{"compound": "wurtzite ZnO", "system": "substitutional lithium on the zinc site next to substitutional sodium on the zinc site, charge -1, spin 1/2, about C1 symmetry, nucleus: Zn with 4 O at 1.95 to 1.99 Å, 4.7 Å from the atom with the most spin", "method": "PBEsol on HSE06 geometries", "zinc-67 nuclear quadrupole coupling constant (NQCC) [MHz]": -5.29, "Voronoi spin population of the atom [electrons]": 0.009}